Simulation summary

compound & case & theory & remark & min(a, b, c) [Å] & second-longest lattice constant [Å] & max(a, b, c) [Å] & V/f.u. [Å³] & max. displacement from ideal site [Å] \\
\hline
4H hexagonal GdScO3 & stress-free, space group P31c & r2SCAN+rVV10 & not checked against measurements; the 4H hexagonal cell's phonons weren't tested & 5.566 & 5.566 & 9.988 & 66.98 & 1.11 \\